r²SCAN+rVV10 shifted to the HSE06 gap run on Rb2Cu2ThSe4 (C2/m) finished: theoretical absorption onset energy minus bandgap = 0.57 eV, lowest photon energy with direct absorption coefficient α_dir ≥ 10 μm⁻¹ = 3.16 eV, direct absorption coefficient at 589 nm = 0.79 per μm, ideal PCE at 0.5 μm absorber thickness (direct transitions only) = 15.4 %